According to RPBE//r2SCAN+rVV10, the reaction Mn* + BCl3(g) → [1 B in Mn's place, with 1 Cl adsorbed]* + MnCl2(g) at a top Mn atom (originally bonded to 5 O) on (100)-oriented MnO with a clean surface (1.35 nm² surface cell) (remark: not checked against measurements) has a calculated reaction energy of the conversion reaction of -1.65 eV.
According to RPBE//r2SCAN+rVV10, the reaction Y* + Al(CH3)3(g) → [1 Al in Y's place]* + Y(CH3)3(g) at a top Y atom (originally bonded to 5 O) on bare bixbyite Y2O3(111) (1.94 nm² cell) (remark: not checked against measurements) has a calculated reaction energy of the conversion reaction of 3.19 eV.
According to RPBE//r2SCAN+rVV10, the reaction Ti* + SiCl4(g) → [1 Si in Ti's place]* + TiCl4(g) at a top Ti atom (originally bonded to 5 O) on pristine anatase TiO2(101) (1.55 nm² surface cell) (remark: not checked against measurements) has a calculated reaction energy of the conversion reaction of -0.11 eV.
According to HSE06-D3(BJ)//r2SCAN+rVV10, the reaction Zn* + BF3(g) → [1 B in Zn's place, with 1 F adsorbed]* + ZnF2(g) at a top Zn atom (originally bonded to 3 O) on bare wz-ZnO(10-10) (1.34 nm² surface cell) (remark: not checked against measurements) has a calculated reaction energy of the conversion reaction of 0.82 eV.
According to RPBE//r2SCAN+rVV10, the reaction Ca* + BCl3(g) → [1 B in Ca's place, with 1 Cl adsorbed]* + CaCl2(g) at a top Ca atom (originally bonded to 5 O) on (100)-oriented CaO with a clean surface (1.37 nm² surface cell) (remark: not checked against measurements) has a calculated reaction energy of the conversion reaction of -1.48 eV.
At the ωB97M-V//r2SCAN+rVV10 level, the reaction Ni* + TiCl4(g) → [1 Ti in Ni's place, with 2 Cl adsorbed]* + NiCl2(g) at a top Ni atom (originally bonded to 5 O) on (100)-oriented NiO with a clean surface (1.38 nm² surface cell) (remark: not checked against measurements) shows a calculated reaction energy of the conversion reaction of -0.97 eV.
According to RPBE//r2SCAN+rVV10, the reaction In* + BF3(g) → [1 B in In's place]* + InF3(g) at a top In atom (originally bonded to 5 O) on clean In2O3(111) slab with the bixbyite structure (1.78 nm² surface cell) (remark: not checked against measurements) has a calculated reaction energy of the conversion reaction of 3.01 eV.
According to r2SCAN+rVV10, the reaction Mg* + MoF6(g) → [1 Mo in Mg's place, with 4 F adsorbed]* + MgF2(g) at a top Mg atom (originally bonded to 5 O) on (100)-oriented MgO with a clean surface (1.41 nm² surface cell) (remark: not checked against measurements) has a calculated reaction energy of the conversion reaction of -2.01 eV.
According to ωB97M-V//r2SCAN+rVV10, the reaction Ga* + HfCl4(g) → [1 Hf in Ga's place, with 1 Cl adsorbed]* + GaCl3(g) at a top Ga atom (originally bonded to 3 O) on clean (010)-oriented β-Ga2O3 slab (1.37 nm² surface cell) (remark: not checked against measurements; the surface is metastable, as it has a lower form) has a calculated reaction energy of the conversion reaction of -2.32 eV.
According to HSE06-D3(BJ)//r2SCAN+rVV10, the reaction Zr* + WCl6(g) → [1 W in Zr's place, with 2 Cl adsorbed]* + ZrCl4(g) at a top Zr atom (originally bonded to 6 O) on bare monoclinic ZrO2(-111) (1.33 nm² cell) (remark: not checked against measurements) has a calculated reaction energy of the conversion reaction of -2.31 eV.
According to rev-vdW-DF2//r2SCAN+rVV10, the reaction Al* + NbF5(g) → [1 Nb in Al's place, with 2 F adsorbed]* + AlF3(g) at a top Al atom (originally bonded to 3 O) on clean (0001) facet of α-Al2O3 (1.37 nm² surface cell) (remark: not checked against measurements) has a calculated reaction energy of the conversion reaction of -1.83 eV.
At the r2SCAN+rVV10 level, the reaction Hf* + 2 BCl3(g) → [2 B in Hf's place, with 2 Cl adsorbed]* + HfCl4(g) at a top Hf atom (originally bonded to 6 O) on clean m-HfO2(-111) (1.31 nm² surface cell) (remark: not checked against measurements) shows a calculated reaction energy of the conversion reaction of -4.74 eV.